{"compound": "substitutional F on the O site in amorphous Ga-Zn-O (Ga:Zn = 1:1)", "system": "O site originally coordinated by two Ga (1.92, 1.96 Å) and two Zn (2.00, 2.21 Å), Fermi level at the CBM, relative to ½F2 and ½O2", "method": "HSE06 hybrid DFT", "remark": "a learned potential made the glass; not checked against measurements; one site in one model; the ion has left its site, so it's more like an interstitial near a neutral vacancy", "formation energy in charge state -1 [eV]": 0.70}